According to r2SCAN+rVV10, amorphous Ge41Sb7Se28S24 (at.%) (remark: a learned potential made the glass) has a mass density ρ_m of 4.279 g/cm³, an elastic modulus of 27.304 GPa, a mean coordination of 2.923, an average bond length d_avg of 2.442 angstrom and an E_form of -0.153 eV atom⁻¹.